MoTa$_3$ (space group No. 225), neutral V$_{Mo}$, Ta-rich case, periodic cell with 32 atoms / r²SCAN / formation energy E$_f$ 3.61 eV
Hf$_3$CaN$_4$ (space group No. 194), neutral V$_{Ca}$, vs. pure elements, 48 atoms/cell / r²SCAN+SOC (remark: doubtful: it includes the strain energy of another functional's geometry) / formation energy E$_f$ 1.82 eV
Cu$_3$Ni$_2$Y$_2$ (space group No. 12), neutral Cu$_{Ni}$, vs. pure elements, 28 atoms/cell / HSE06 (remark: doubtful: it includes the strain energy of another functional's geometry) / formation energy E$_f$ 0.18 eV
La$_8$As$_3$PSe$_4$ (space group No. 166), neutral H$_{i}$, vs. pure elements, 32 atoms/cell / PBEsol / formation energy E$_f$ -0.04 eV
BaAlSnH (space group P3m1), neutral Ba vacancy, 36-atom cell, from the pure elements / HSE06 (remark: doubtful: it includes the strain energy of another functional's geometry) / formation energy E$_f$ 4.85 eV
Rb$_2$SeF$_4$Br$_2$ (space group No. 139), neutral V$_{Se}$, vs. pure elements, 36 atoms/cell / r²SCAN / formation energy E$_f$ 3.67 eV
MoW$_2$Se$_2$Te$_4$ (space group No. 156), neutral V$_{Mo}$, vs. pure elements, 36 atoms/cell / r²SCAN (remark: doubtful: it includes the strain energy of another functional's geometry) / formation energy E$_f$ 3.06 eV
Ta3Mo5 (space group Im-3m), neutral Mo vacancy (next to 8 Mo), 32-atom cell, Mo-rich / HSE06 (remark: doubtful: it includes the strain energy of another functional's geometry) / formation energy E$_f$ 5.19 eV
Al$_4$CuIr$_3$La$_2$ (space group No. 21), neutral Al$_{i}$, vs. pure elements, 30 atoms/cell / r²SCAN+SOC (remark: doubtful: it includes the strain energy of another functional's geometry) / formation energy E$_f$ 1.39 eV
Cu$_2$Mg$_2$Ba$_3$Sb$_4$ (space group No. 164), neutral V$_{Cu}$, vs. pure elements, 44 atoms/cell / PBEsol / formation energy E$_f$ 0.31 eV
tungsten titanium molybdenum telluride W2TiMoTe8 (space group P-6m2), neutral Ti-on-W antisite (TiW), 36-atom simulation cell, with respect to the elemental phases / r²SCAN (remark: doubtful: it includes the strain energy of another functional's geometry) / formation energy E$_f$ -1.32 eV
InAu$_2$Mg$_3$ (space group No. 26), neutral V$_{Au}$ (next to 1 In and 8 Mg), vs. pure elements, 24 atoms/cell / r²SCAN / formation energy E$_f$ 1.74 eV
Zn$_2$Au$_{10}$Sr (space group No. 2), neutral Au$_{i}$, vs. pure elements, 26 atoms/cell / r²SCAN / formation energy E$_f$ 1.11 eV
AlGaRh$_2$Mn$_2$Ti$_2$ (space group No. 115), neutral V$_{Ga}$, vs. pure elements, 32 atoms/cell / PET-OMat-S (machine-learned potential) / formation energy E$_f$ 3.05 eV
Cd$_5$SeTe$_4$ (space group No. 119), neutral Se$_{Te}$ (site 2 of 2), vs. pure elements, 30 atoms/cell / LDA / formation energy E$_f$ -0.27 eV
Zn$_3$Cu$_2$Ca (space group No. 191), neutral Zn$_{Cu}$, vs. pure elements, 36 atoms/cell / HSE06 (remark: doubtful: it includes the strain energy of another functional's geometry) / formation energy E$_f$ 0.01 eV
Hf6ZnGa2 (space group P-62m), neutral Hf-on-Ga antisite, 27-atom cell, from the pure elements / r²SCAN / formation energy E$_f$ 1.61 eV
Sc$_5$O$_2$ (space group No. 2), neutral V$_{Sc}$ (site 3 of 3), Sc-rich case, periodic cell with 28 atoms / MS-B86bl (remark: doubtful: it includes the strain energy of another functional's geometry) / formation energy E$_f$ 1.81 eV
ScZrZn2 (space group P4/mmm), neutral Sc-on-Zn antisite, 32-atom cell, from the pure elements / r²SCAN+SOC (remark: doubtful: it includes the strain energy of another functional's geometry) / formation energy E$_f$ 1.59 eV
La$_3$CaTe$_4$ (space group No. 65), neutral V$_{Te}$ (next to 1 Ca and 5 La), vs. pure elements, 32 atoms/cell / r²SCAN+SOC (remark: doubtful: it includes the strain energy of another functional's geometry) / formation energy E$_f$ 4.40 eV
MgSc2Pd3 (space group P4/mmm), neutral Pd vacancy (next to 6 Pd and 8 Sc), 24-atom cell, from the pure elements / r²SCAN+rVV10 (remark: doubtful: it includes the strain energy of another functional's geometry) / formation energy E$_f$ 2.28 eV
Ag3Al5 (space group P2/m), neutral Al vacancy (next to 5 Ag and 7 Al), 32-atom cell, Ag-rich / SevenNet-l3i5 (machine-learned potential) / formation energy E$_f$ 0.36 eV
Be$_2$SrP$_2$ (space group No. 139), neutral V$_{P}$, vs. pure elements, 25 atoms/cell / r²SCAN+rVV10 / formation energy E$_f$ 3.57 eV
LaZn4 (space group Cmcm), neutral La vacancy, 30-atom cell, Zn-rich / optB88-vdW (remark: doubtful: it includes the strain energy of another functional's geometry) / formation energy E$_f$ 2.63 eV
GaIn$_5$P$_6$ (space group No. 8), neutral V$_{In}$ (site 3 of 5), vs. pure elements, 36 atoms/cell / LDA (remark: doubtful: it includes the strain energy of another functional's geometry) / formation energy E$_f$ 4.54 eV
In$_2$AgAu$_6$Sb (space group No. 8), neutral V$_{Au}$ (next to 1 Ag, 5 Au, 3 In and 1 Sb), vs. pure elements, 30 atoms/cell / r²SCAN-L (remark: doubtful: it includes the strain energy of another functional's geometry) / formation energy E$_f$ 0.05 eV
sodium hexafluorobismuthate (NaBiF6) (space group R-3, #148), neutral F_i defect, 32-atom simulation cell, with respect to the elemental phases / r²SCAN+D3(BJ)-ATM (remark: doubtful: it includes the strain energy of another functional's geometry) / formation energy E$_f$ 0.83 eV
Al$_6$CuTi$_7$ (space group No. 10), neutral V$_{Al}$ (site 3 of 3), vs. pure elements, 28 atoms/cell / HSE06 (remark: doubtful: it includes the strain energy of another functional's geometry) / formation energy E$_f$ 3.13 eV
Rh2Al3 (space group P-3m1), neutral Al vacancy (6-fold site), 30-atom cell, Al-rich / SG4 (remark: doubtful: it includes the strain energy of another functional's geometry) / formation energy E$_f$ 3.20 eV
MnFe2ZnN (space group P4/mmm), neutral Fe-on-Zn antisite, 30-atom cell, from the pure elements / r²SCAN / formation energy E$_f$ 0.17 eV
W$_3$TaS$_8$ (space group No. 44), neutral V$_{W}$ (site 1 of 2), vs. pure elements, 24 atoms/cell / SevenNet-l3i5 (machine-learned potential) (remark: doubtful: it includes the strain energy of another functional's geometry) / formation energy E$_f$ 4.63 eV
NiLaO$_6$At (space group No. 149), neutral La$_{i}$, vs. pure elements, 27 atoms/cell / r²SCAN (remark: doubtful) / formation energy E$_f$ -4.53 eV